At the r²SCAN level, orthorhombic Pd4AlSb (space group Pnma) shows a Pd 4d partial density of states at the Fermi level per eV per Pd atom of 0.12, an Al 3p partial density of states at the Fermi level per eV per Al atom of 0.20, a Sb 5s partial density of states at the Fermi level per eV per Sb atom of 0.065 and a Sb 5p partial density of states at the Fermi level per eV per Sb atom of 0.27. According to r²SCAN, Sr2LaNi9 (space group R-3m) has a magnetic moment of 0.19 Bohr magnetons per atom. At the r²SCAN level, orthorhombic NbRhB3 (space group Cmcm) shows an unscreened free-electron (Drude) plasma energy of 4.29 eV, a minimum unscreened ħω_p over polarizations of 3.45 eV, a lowest plasmon energy ħω_pl of 22.82 eV, a percentage of solar radiation absorbed by an opaque slab of 42 %, a visible light transmittance of a 10 nm film of 18 % and a width of the energy range where the principal components of Re ε differ in sign of 0.00 eV. According to r²SCAN, monoclinic Mg5In5Ga2 (space group C2/m) has an elastic modulus c44 of 13.9 GPa, an elastic modulus c55 of 12.4 GPa, an elastic modulus c66 of 11.4 GPa, an elastic modulus c15 of 0.6 GPa, an elastic modulus c25 of -0.6 GPa and an elastic modulus c35 of -1.1 GPa. At the r2SCAN+U level, monoclinic MnFe7(PO4)8 (space group Pm) shows a pressure derivative of the band gap of -7.1 meV/GPa, a calculated hydrostatic deformation potential of the gap (dE_g/dlnV) of 0.43 eV, a relative change in magnetic moment per unit volumetric strain, (dM/M)/(dV/V) of 0.05 and a bulk modulus B of 59.8 GPa. According to r²SCAN, rhombohedral Sc4IrZn2Al (space group R-3m) has an elastic modulus c11 of 176 GPa, an elastic modulus c12 of 73.6 GPa, an elastic modulus c13 of 44.2 GPa, an elastic modulus c33 of 221 GPa, an elastic modulus c44 of 47.2 GPa and an elastic modulus c14 of -21.9 GPa. At the r²SCAN level, La8CoRuPt2 (space group P2/m) shows a mean Bader effective charge QB of La of 1.04 e, a mean Bader effective charge QB of Co of -1.86 e, a mean Bader effective charge QB of Ru of -2.14 e and a mean Bader effective charge QB of Pt of -2.15 e. According to r²SCAN, tetragonal V5CrRu2 (space group I4/mmm) has a V/N of 13.0 Å3/atom. At the r²SCAN level, tetragonal Zr2WZn (space group P4/mmm) shows a V/N of 18.8 Å3/atom. According to r2SCAN+rVV10, triclinic C10H5BrF6O3S (space group P-1) has an electron density-of-states effective mass of 9.3 m0, an effective conduction band density of states (300 K) of 7.1e+20 per cm³, an E_CB2 − E_CB1 of 0.23 eV, an effective mass of a hole (m*h) of 9.6 m0, an effective hole mass for density of states calculations of 8.1 m0 and an effective density of states in the valence band at room temperature of 5.7e+20 per cm³. At the r2SCAN+rVV10 level, Na2Sr2US6 (space group C2/m) shows an unsigned quadrupole coupling constant (QCC) of Sr of 25.8 MHz, a highest zero-field quadrupole resonance frequency of the Sr nuclei of 4.30 MHz, an electric field gradient Vzz at U of 4.73 ×10²¹ V/m² and an EFG asymmetry (U) of 0.56. According to r²SCAN, Mg3(OH)2F4 (space group Pnnm) has an average electron effective mass of 0.51 m0. At the r2SCAN shifted to the HSE06 gap+SOC level, CaAtBr (space group C2/m) shows a long-wavelength limit of the optical refractive index n∞ of 1.96, an optical permittivity ε_opt of 3.83, a refractive index n (λ = 589 nm) of 2.03, a Δn (long-wavelength limit) of 0.032, an optical anisotropy Δn (589 nm) of 0.041 and an Abbe number (νd) of 19. According to r²SCAN, orthorhombic Sr6Au2S (space group Pnnm) has a V/N of 40.5 Å3/atom. According to r2SCAN shifted to the HSE06 gap, orthorhombic Na3CoH6 (space group Pnma) has a refractive index at 589 nm for light polarized along a of 1.75, a refractive index n along [010] at λ = 589 nm of 1.74 and a c-axis refractive index at 589 nm of 1.73. According to r²SCAN, TaCu4Au (space group F-43m) has a nearest-neighbour spacing d(Cu–Cu) of 2.40 Å, a minimum copper–gold bond distance d_min of 2.82 Å and a minimum tantalum–copper bond distance d_min of 2.82 Å.